formula	case	method	remark	energy of the transition state relative to the gas-phase reactant [eV]
*HCN → *CH + *N on Ru(0001) predosed with nitrogen to 5.9 atoms nm⁻²	1.02 nm² of surface per periodic cell	rev-vdW-DF2	this method missed its lab check on clean surfaces' barriers; the barrier may be too high, as the path starts above the reactants' lowest state; any barrier to entering the layer is left out	-0.05
reaction MoH2Cp2* → MoH2(Cp)* + (Cp)* on Mo(110) precovered with 11.4 H per nm²	1.75 nm² of surface per periodic cell	r2SCAN+rVV10//rev-vdW-DF2	the same calculation in rev-vdW-DF2 missed its lab check on clean surfaces' barriers	-3.75
reaction Rh(cod)(Cp)* → Rh(cyclo[CH2CH2CHCHCH2CHCHCH])(Cp)* + H* on Rh(111) precovered with 3.8 NH per nm²	1.57 nm² cell, cod: 1,5-cyclooctadiene	rev-vdW-DF2	this method missed its lab check on clean surfaces' barriers; any barrier to entering the layer is left out	-0.34
HCHO* dissociation to HCO* + H* on F/Ir(111) with 13.6 F atoms/nm²	1.03 nm² of surface per periodic cell	rev-vdW-DF2	this method missed its lab check on clean surfaces' barriers; any barrier to entering the layer is left out	-1.12